When the boron–silicon neutral-atom pair in isolation (lowest electronic state identified) is calculated with scalar-relativistic r²SCAN, the highest occupied orbital energy (0.7 Å apart) is -7.21 eV, the highest occupied orbital energy (0.8 Å apart) is -7.12 eV, the highest occupied orbital energy (0.9 Å apart) is -7.17 eV, the highest occupied orbital energy (1 Å apart) is -7.19 eV, the highest occupied orbital energy (1.1 Å apart) is -6.65 eV and the highest occupied orbital energy (1.2 Å apart) is -6.59 eV.

When the oxygen–zinc neutral-atom pair in isolation (lowest electronic state identified) is calculated with scalar-relativistic r²SCAN, the highest occupied orbital energy (0.4 Å apart) is -8.02 eV, the highest occupied orbital energy (0.45 Å apart) is -8.06 eV, the highest occupied orbital energy (0.5 Å apart) is -8.12 eV, the highest occupied orbital energy (0.6 Å apart) is -7.50 eV, the highest occupied orbital energy (0.7 Å apart) is -6.92 eV and the highest occupied orbital energy (0.8 Å apart) is -6.73 eV.

We ran scalar-relativistic r²SCAN on the technetium–iodine neutral-atom pair in isolation (lowest electronic state identified) and found that its highest occupied orbital energy (0.35 Å apart) is -5.17 eV, its highest occupied orbital energy (0.4 Å apart) is -3.54 eV, its highest occupied orbital energy (0.45 Å apart) is -4.80 eV, its highest occupied orbital energy (0.5 Å apart) is -3.66 eV, its highest occupied orbital energy (0.6 Å apart) is -3.82 eV and its highest occupied orbital energy (0.7 Å apart) is -2.74 eV.

We ran scalar-relativistic r²SCAN on a system of two uncharged Na atoms in free space (lowest electronic state identified) and found that its highest occupied orbital energy (0.1 Å apart) is -1.88 eV, its highest occupied orbital energy (0.125 Å apart) is -2.02 eV, its highest occupied orbital energy (0.15 Å apart) is -3.77 eV, its highest occupied orbital energy (0.2 Å apart) is -9.71 eV, its highest occupied orbital energy (0.25 Å apart) is -7.02 eV and its highest occupied orbital energy (0.3 Å apart) is -6.27 eV.